DFT results

CdZn<sub>3</sub>MgO<sub>5</sub> in Cm, no. 8 by PBE+D3 (remark: doubtful: it includes the strain energy of another functional's geometry) → energy of mixing from MgZn4O5 and MgCd4O5 in the Cm structure 7.309 meV/atom